Calculated properties

Si2CGe in Cm, neutral Si monovacancy (site 6 of 8), 48 atoms per supercell / r²SCAN / average displacement of first-nearest-neighbor atoms away from the defect site 0.450 angstrom / greatest distance moved by any host atom 0.535 angstrom
RuCoNi2Si8 in I4/mmm, neutral Ru-on-Si antisite (site 1 of 2), 24-atom cell / r²SCAN / average displacement of first-nearest-neighbor atoms away from the defect site 0.008 angstrom / greatest distance moved by any host atom 0.093 angstrom